monoclinic ordered Sn0.25Ge0.125Si0.625 (space group Cm) by MACE-MPA-0 (machine-learned potential) => elastic-constant Debye temperature T_D 315.6 K
hexagonal BaAlSi (space group P-6m2) by r²SCAN => elastic-constant Debye temperature T_D 352.4 K
ferroelectric orthorhombic ZrO2 by GGA-PBEsol => elastic-constant Debye temperature T_D 614.5 K
Li6SbBi (space group R-3m) by GGA-PBE => elastic-constant Debye temperature T_D 299.3 K
tetragonal HfTiCN (space group P4/mmm) by GGA-PBEsol => elastic-constant Debye temperature T_D 679.2 K
tetragonal HfVO4 (space group I4_1md) by GGA-PBE => elastic-constant Debye temperature T_D 546.5 K
Ga2CS (space group R3m) by GGA-PBE => elastic-constant Debye temperature T_D 424.8 K
monoclinic LiPSe2 (space group C2/m) by WC => elastic-constant Debye temperature T_D 265.2 K
MnCoS (space group F-43m) by LDA => elastic-constant Debye temperature T_D 265.2 K
hawleyite (CdS) by Stillinger-Weber (force field) => elastic-constant Debye temperature T_D 331.6 K; vs experiment: CdS (P63mc): Debye temperature = 210 K (300 K)
rhombohedral ordered Ga0.8Al0.2As (space group R3m) by PET-MAD-S 1.6 (machine-learned potential) => elastic-constant Debye temperature T_D 332.4 K
cubic Co (space group Fm-3m) by revPBE => elastic-constant Debye temperature T_D 493.4 K; vs experiment: Debye temperature = 410 K (cubic)
trigonal ordered In0.5Ga0.5N (space group P3m1) by GGA-PBEsol => elastic-constant Debye temperature T_D 461.3 K
ScLuO3 (space group P-3m1) by GGA-PBEsol => elastic-constant Debye temperature T_D 353.1 K
tetragonal SrAl2ZrO6 (space group P4/mmm) by SCAN => elastic-constant Debye temperature T_D 808.0 K
InBP2 (space group R3m) by LDA => elastic-constant Debye temperature T_D 403.7 K
monoclinic IrPt3Si4 (space group Pm) by GGA-PBE => elastic-constant Debye temperature T_D 343.1 K
TaP (space group P-6m2) by optB88-vdW => elastic-constant Debye temperature T_D 441.1 K
Ag (space group Fm-3m) by GGA-PBE => elastic-constant Debye temperature T_D 212.4 K; vs experiment: Debye temperature = 225 K (fcc)
monoclinic ordered Mg0.75Cd0.25O (space group P2/m), lattice fixed to that of Mg3ZnO4 by GGA-PBE => elastic-constant Debye temperature T_D 707.4 K
hexagonal ordered Si0.5Ge0.5 (space group P-6m2) by LDA => elastic-constant Debye temperature T_D 466.3 K
orthorhombic OsTeSe (space group Pmn2_1) by r²SCAN => elastic-constant Debye temperature T_D 350.8 K
orthorhombic ordered AlP0.25As0.75 (space group Pmm2) by PET-MAD-S 1.6+D3(BJ) (machine-learned potential) => elastic-constant Debye temperature T_D 413.2 K
cubic ordered Zr0.25Ti0.75N (space group Pm-3m) by GGA-PBEsol => elastic-constant Debye temperature T_D 849.0 K